First-principles data

* chalcopyrite silver aluminum sulfide, temperature: 600, bands: hse06, carriers: holes, doping: 19: strained cells' stresses (r²SCAN) input longitudinal modulus for the AMSET calculation 98 GPa